PBEsol+D3(BJ) gives Hg2CdTe3 (P-3m1) (lattice parameters set to Hg2ZnTe3 values) a density of states within about 0.2 eV of the Fermi energy of 0.417 states/eV per atom.
DFT-r2SCAN gives ordered MgTe0.2Se0.8 (Immm) ((100)-plane biaxial strain: +1%) a harmonic mean of the directional hole effective masses of 0.444 m_e, an E_strain of 1.779 meV per atom and a mean in-plane stress σ_∥ (positive = tensile) of 1.330 GPa.
DFT-HSE06 gives CaGeTe2 (Fd-3m) a ΔE relative to the R-3m configuration of 0.664 meV per atom.
MACE-MPA-0 (machine-learned potential) gives MgLa3Ru (Pm-3m) a K_0 of 45 GPa.
DFT-PBEsol gives Pb2HfZrO6 (Fm-3m) (on the lattice of Pb2HfTiO6) a harmonic mean of the directional hole effective masses of 0.415 m_e.
DFT (LDA) predicts that GaAl2P3 (Cc) (+2% uniaxial strain parallel to [100]) has an E_strain of 3.186 meV per atom and a uniaxial stress (tension positive) of 2.604 GPa.
DFT-HSE06 predicts that SrMnZnAs (P4/nmm) (remark: doubtful) has a mean atomic volume of 25.3 A^3/atom.
DFT-r2SCAN gives ordered Ga0.5Al0.5As (P-4m2) (under +5.4% shear between [100] and [001]) a wavenumber of the lowest-lying optical phonon at the Brillouin zone centre (negative if imaginary) of 75.37 cm-1, a relative permittivity ε_r (electronic contribution, averaged over directions) of 9.780 and an orientationally averaged refractive index in the long-wavelength limit of 3.127.
HISS gives Ru2CoAgAl6 (Amm2) a mean atomic volume of 13.5 A^3/atom.
SevenNet-0 (machine-learned potential) gives InBN2 (C2/m) (remark: doubtful: it includes the strain energy of another functional's geometry) a ΔH_f of -0.09 eV/atom.
DFT-r2SCAN gives Cd2GeSe4 (P1) (remark: doubtful) a harmonic mean of the directional hole effective masses of 0.985 m_e.
vdW-DF-C09 gives CaZnSSe (P63mc) a calculated E_gap of 1.74 eV.
DFT-r2SCAN gives NaAuTe2 (C2/m) ((001)-plane biaxial strain: +1%) a density of states within about 0.2 eV of the Fermi energy of 0.163 states/eV per atom, an avg. Fermi velocity v_F of 8.557 10⁵ m/s, an E_strain of 0.996 meV per atom and a mean in-plane stress σ_∥ (positive = tensile) of 0.524 GPa.
DFT-r2SCAN predicts that BaCaTi2O6 (P4/mmm) has an a of 5.564 Å, a lattice parameter c of 3.919 Å, a ρ of 5.052 g/cm3 and a nearest-neighbor distance averaged over all atoms of 2.123 Å.
DFT (LDA) predicts that a 2D form of ordered In0.75Ga0.25Te (uniaxial strain ε_xx = -1.5%, x ∥ shortest lattice vector) has a harmonic mean of the directional hole effective masses of 2.587 m_e.
DFT-PBEsol gives ZnHfO3 (R-3) (lattice parameters set to ZnTiO3 values) an isotropic shear modulus μ (Hill approximation) of 61.70 GPa, an aggregate Young's modulus Y (VRH) of 172.4 GPa, an elastic stiffness c11 of 407.8 GPa, an elastic stiffness c12 of 300.4 GPa and an elastic stiffness c13 of 211.7 GPa.
SevenNet-l3i5+D3(BJ) (machine-learned potential) predicts that Mg2TiO4 (P-3m1) has a mean atomic volume of 11.3 A^3/atom.
DFT-PBEsol predicts that MgCdGe (F-43m) has an isotropic shear modulus μ (Hill approximation) of 22.28 GPa, an aggregate Young's modulus Y (VRH) of 58.80 GPa, an elastic stiffness c11 of 84.46 GPa, an elastic stiffness c12 of 39.17 GPa, an elastic stiffness c44 of 22.05 GPa and a Poisson's ratio (Hill) of 0.319.
PET-MAD-S 1.6 (machine-learned potential) predicts that Bi2Sn3Sb6 (R3m) (at 2 gigapascals) has a mean atomic volume of 29.7 A^3/atom.
HISS gives Y3IrAl3SnGe (P-6) (+1.5% uniaxial strain parallel to [11-20]) a density of states within about 0.2 eV of the Fermi energy of 0.202 states/eV per atom.
DFT-HSE06 gives TiPdGe (P-62m) (+1% uniaxial strain parallel to [1-100]) a calculated E_gap of 0.00 eV.
OFR2 predicts that Cs2AgRhCl6 (Fm-3m) has a harmonic mean of the directional hole effective masses of 2.990 m_e.
PET-OMAD-S (machine-learned potential) gives Sc2AuAg (Pmma) a K_0 of 86 GPa.
DFT-r2SCAN gives a 2D form of ordered Hf0.8Zr0.2Se2 an ionization potential of 5.95 eV.
DFT-HSE06 gives MnFe5Cd4 (P4/mmm) a magnetic moment of 1.70 Bohr magnetons per atom.
LAK predicts that ordered Hf0.75Zr0.25O2 (Pmmm) has a calculated E_gap of 4.11 eV.
r2SCAN+SOC predicts that TiCoCuZn (F-43m) has a density of states within about 0.2 eV of the Fermi energy of 0.515 states/eV per atom, a highest spin moment of any atom of 1.540 μB and a maximum magnitude of the site-projected orbital moment of 0.053 μB.
PET-OMat-S (machine-learned potential) predicts that Ta7Mo (I4/mmm) has a wavenumber of the lowest-lying optical phonon at the Brillouin zone centre (negative if imaginary) of 88.15 cm-1.
DFT-HSE06 gives Mg3RuPd2InGa2 (Amm2) a calculated E_gap of 0.00 eV.
DFT (LDA) predicts that NbNi (P4/mmm) (remark: without LO-TO splitting) has a highest phonon wavenumber at q = 0 (without LO–TO splitting) of 244 cm-1.
HLE17 gives BeZn4S3Se2 (R3m) a harmonic mean of the directional hole effective masses of 0.520 m_e.
DFT-r2SCAN predicts that W2Co3Ni3 (R32) ((0001)-plane biaxial strain: +1.5%) has a calculated E_gap of 0.00 eV.